Formula; Symmetry; Method; Theoretical density [g/cc]; Energy above the convex hull of competing phases [meV atom⁻¹]; Crystal binding energy relative to isolated atoms [eV/atom]
LiLaSiO₄; No. 82; r2SCAN meta-GGA; 4.56; 40; 6.27